Computed values

r2SCAN+rVV10 gives Tl₂Pb(TeO₃)₂ (space group R3̄m) a computed minimum direct band gap with spin-orbit coupling of 2.32 eV.
r²SCAN gives Sr3Ni4Ge4 (space group Immm) a ΔE_f of -0.48 eV per atom.
r²SCAN predicts that ScZrCo₂ (space group Fm3̄m) has a magnetization M of 0.30 Bohr magnetons per atom.
r²SCAN gives GdRhIn₂ (space group Cmcm) an incompressibility of 94 GPa.
r2SCAN + spin-orbit coupling predicts that CaNbF7 (space group P21/m) has a spin splitting ΔE_VB of 0.00 meV, a valence-band spin-splitting strength α_v of 0.00 eV Å, a spin splitting of the conduction band of 0.00 meV and a conduction-band spin-splitting coefficient α of 0.00 eV Å.
r²SCAN gives Sc3Hf3MnSb2 (space group P-62m) an average net Bader charge per Sc atom of 1.43 e, an average net Bader charge per Hf atom of 0.65 e, an average net Bader charge per Mn atom of -2.35 e and an average net Bader charge per Sb atom of -1.95 e.
r²SCAN predicts that CaIr₄B₄ (space group P4₂/n) has an ε_2^inter(3 eV) of 16 and an ε_2^inter(5 eV) of 9.6.
r2SCAN shifted to the HSE06 gap + spin-orbit coupling predicts that Bi₁₄MoO₂₄ (space group I4/m) has a refractive index n (λ → ∞) of 2.94, an optical permittivity ε_opt of 8.66, a 589 nm refractive index of 2.46, a birefringence in the long-wavelength limit of 0.014, a Δn at 589 nm of 0.257 and an absorption threshold for vertical transitions at α = 1 μm⁻¹ of 0.82 eV.
r2SCAN+rVV10 predicts that K2TlRuBr6 (space group P-1) has a magnetization M of 0.00 Bohr magnetons per atom.
r²SCAN gives KCo₂As₂ (space group I4/mmm) a CIELAB lightness L* of 69, a CIELAB red-green coordinate a* of 15, a CIELAB b* of 2 and a chroma C* of 15.
r²SCAN gives La2Fe3CoSi4 (space group P-4m2) an electron occupation of the 3d subshell per cobalt atom of 7.9, an E_F-referenced center of mass of the occupied Co 3d partial DOS of -2.12 eV, an electron occupation of the 3p subshell per silicon atom of 3.1 and an E_F-referenced center of mass of the occupied Si 3p partial DOS of -3.05 eV.
r2SCAN+rVV10 predicts that TlPb₂LaBr₈ (space group P2/m) has an energy separation ΔE to the next valence band of 0.42 eV.
r²SCAN gives K₂CdPdO₄ (space group P2/m) an effective hole mass parallel to b of 0.72 m0, a hole effective mass at 9° from the a axis of 1.5 m0 and a hole effective mass at 9° from the normal to the ab plane of 4.7 m0.
r2SCAN + spin-orbit coupling gives In(SeO₄)F (space group C2/m) a spin splitting ΔE_VB of 0.00 meV, a valence-band spin-splitting strength α_v of 0.00 eV Å, a spin splitting of the conduction band of 0.00 meV and a conduction-band spin-splitting coefficient α of 0.00 eV Å.
r²SCAN gives LaNiAl (space group P2₁/c) a Ni–Al nearest-neighbor distance of 2.40 Å and a La–Ni nearest-neighbor distance of 2.70 Å.
r²SCAN predicts that Rh₄AuGa₃ (space group P4/mmm) has an average net Bader charge per Rh atom of -0.43 e, an average net Bader charge per Au atom of -0.34 e and an average net Bader charge per Ga atom of 0.69 e.